Task: estimate the r²SCAN+rVV10 result for a free-standing ZrO₂ slab (parent phase: tetragonal P42/nmc, orientation: (101), cation layers: 5) (reference cell for hkl: 3.6 × 3.6 × 5.2 Å, adsorbate loading per face: 2 H₂O per 45 Å²) (remark: this method missed its lab check).
Answer: specific surface energy (mean of both faces, relative to the crystal and free H2O at 0 K) 0.43 J m⁻² and energy of adsorption on the initially bare film, per H₂O (negative when energetically favoured) -1.465 eV

Q: What does PBEsol on r²SCAN+rVV10 geometries give for a freestanding HfO₂ membrane with (110) faces and 6 cation layers, derived from the polar oIII polymorph (Pca2_1) (bare slab, polar direction along c) (remark: not checked against measurements)?
A: The specific surface energy (mean of both faces) is 1.67 J m⁻², the total energy relative to the bulk m-phase (P21/c) is 691.9 meV per cation, the bulk energy difference ΔE, parent phase minus monoclinic (P21/c) phase is 60.0 meV per cation and the absolute vacuum-level difference between the two surfaces is 0.00 eV.

Task: estimate the LDA on r²SCAN+rVV10 geometries result for a free-standing (101) film of 5 cation layers cut from tetragonal (P42/nmc) Hf0.5Zr0.5O2 (indexed on a 3.6 × 3.6 × 5.2 Å cell, Hf and Zr in alternate planes, with 3 HCl taken up on each face per 45 Å² cell) (remark: not checked against measurements; it may have no barrier to the lower form; only metastable).
Answer: specific surface energy (mean of both faces, relative to the crystal and free HCl at 0 K) -0.27 J m⁻², energy with respect to the bulk monoclinic (P21/c) phase and isolated HCl at 0 K 7.7 meV per cation and energy of adsorption on the initially bare film, per HCl (negative when energetically favoured) -1.611 eV

Q: What does HSE06 on r²SCAN+rVV10 geometries give for a free-standing (101)-oriented anatase TiO₂ film (I41/amd, 4 cation layers thick) (both faces substituted, each with 2 × (NH instead of O) per 39 Å², 2×1 cell) (remark: not checked against measurements)?
A: The specific surface energy (mean of both faces, relative to the crystal and free NH3 and H2O at 0 K) is 1.31 J m⁻² and the reaction energy relative to the bare film per O replaced by NH, with NH₃ consumed and H₂O released (negative if favorable) is 0.873 eV.